Computed values

[PBEsol ΔSCF on r2SCAN+rVV10 geometries] bare Co(0001) slab, surface Co atom (bonded to 9 Co, and to Cl and Ge of the adsorbate; 0.1 Å above the adsorbate-free surface's top heavy atom; one of 2 alike) beside reacted GeCl4 (split into Ge (on Co) and 4 × Cl (on Co)), coverage = 1.19/nm2 (remark: its lab check passed, but had no case like this; its calibration, in a metal, may not carry over; other products may be lower; about the mean of a spin-split line): E_B(Co 2p3/2) (E_F = 0, calibrated to one experimental line) = 778.15 eV